First-principles data

PBE0-D3(BJ) on r2SCAN+rVV10 geometries predicts that one triplet O2 molecule in non-crystalline Ta3N5 (min.-energy site, 1 cell, d(center–nearest atom) = 2.27 Å in pristine glass, min. contact d(O···Ta) = 2.28 Å) (remark: not checked against measurements; a learned potential made the glass; the search can miss sites where the gas takes an electron or reacts; for the intact gas, which may also react with the glass; the gas is partly an ion, which semilocal DFT favours; some of the gas's spin passes to the glass) has an insertion energy (from the gas phase, negative when bound) of 1.18 eV.

PBEsol predicts that the band of the Si-H stretch of SiH bonded to three Si (2 modes per cell) at the reacting site after the step SnH4(g) → SnH3* + H* (at two bonded surface atoms (bare Si and bare Si)) on otherwise H-saturated Si(110) surface (cell covering 1.3 square nanometres) (remark: not checked against measurements; the product may have lower forms; rough, from few k-points) has an IR intensity per cell summed over both in-plane directions of 140 km/mol.

r2SCAN predicts that interstitial H near the interface of HfSiO4 on Si(001) (3.7 Å into the Si from interface 1, the upper (001) face of Si against HfSiO4, bonded to 2 Si at charge +1, bonded to 1 Si at charge -1, Fermi level at the VBM of Si, against H2 molecules) (remark: one site in one model; its depth differs with its charge; not checked against measurements) has a ΔE_f, charge state +1 of 0.99 eV and a ΔE_f, charge state -1 of 1.26 eV.

rev-vdW-DF2 gives an ordered monolayer of the phosphonic acid C10H6F17O3P (R-PO(OH)2 → RPO3H* + H*, R = 1H,1H,2H,2H-perfluorodecyl, H* on a surface anion) on clean monoclinic ZrO2(001) (surface density 2.48 molecules per nm², 2 in each cell) (remark: this kind of calculation missed its lab check; such changes were mostly too negative; the surface may rebuild to a lower form; protons moved, so the layer isn't quite the equation's product; includes a rearrangement of the surface) a ΔΦ (vacuum level shift, no band bending) of -0.34 eV.

TASK on r2SCAN geometries gives α-phase Ga2O3 (space group R-3c) with 3.12% of the Ga atoms replaced by Ce (1.3×10²¹ cm⁻³) (periodically repeated neutral dopants, lattice constants fixed at the undoped r2SCAN values, no SOC) (remark: not checked against measurements; dopant states pin the Fermi level, so the carrier count is an estimate) a doping-induced shift of the lowest level of the split valence band edge (majority spin) of -0.041 eV, a spectral weight of the lowest level of the split valence band edge (majority spin) of 49 %, a change in energy with doping of the next-to-lowest level split from the top of the valence band, for majority spin of 0.011 eV, a spectral weight of the 2nd-lowest sublevel of the split VB edge for majority spin of 26 %, a doping-induced shift of the third-lowest level of the split top of the valence band, majority-spin of 0.055 eV and a spectral weight of the third-lowest level into which the valence band edge splits, majority spin of 11 %.

r2SCAN molecular dynamics gives one impact of a neutral 25 eV Ar atom on β-Si3N4(0001) with 6.0 OH and 6.0 NH per nm² (incident along the normal, aimed at a point 0.1 Å from the highest Si atom, on a line that passes 0.96 Å from O 1.2 Å above the top and 1.84 Å from H 1.1 Å above the top, slab at 0 K, at the moment of the greatest force on the projectile) (remark: one trajectory, not a mean) a net force on the projectile of 19.0 eV/Å, a distance r from the incident particle to the nearest O atom of 1.75 Å and a depth of the incident particle beneath the highest host atom (negative when above) of -2.34 Å.

RPBE//rev-vdW-DF2 predicts that CH3CH(CH3)O(ads) → CH3C(CH3)O(ads) + H(ads) on C54-TiSi2(131) (Si/Ti termination, a < b < c) has an E_a from the adsorbed reactant of 1.25 eV.

LAK on r2SCAN geometries predicts that an O atom (bonded to 4 In; 3.04 Å from the defect) at an O vacancy holding one H (charge -1; as H on metal; the missing O was bonded to 3 In; nearest metals In at 1.8 Å, In at 2.2 Å, In at 2.2 Å, In at 2.9 Å and In at 3.6 Å) in amorphous In-Ga-Zn-O (In:Ga:Zn = 10:1:1) (remark: such values missed their lab check; a learned potential made the glass; it may ionize in a larger cell; metals trap two of the electrons, and in HSE06 such forms are almost never as stable as charge +1) has a C_Q(¹⁷O) of -2.70 MHz.